DFT results

* L12 ScAl3, Ga(Al): RPBE (remark: not checked against measurements) V_rel -0.2 Å^3, minimum dE_f/dε over defect orientations for biaxial tensile strain in the (001) plane 1 meV/%, upper bound over defect orientations of the formation energy change per unit tensile biaxial strain in the (001) plane 4 meV/%, dE_f/dε for uniaxial stress ∥ [100] (ε > 0 in tension, min. over orientations) -1 meV/%, highest slope of formation energy vs. tensile strain among defect orientations, uniaxial stress along [100] 2 meV/%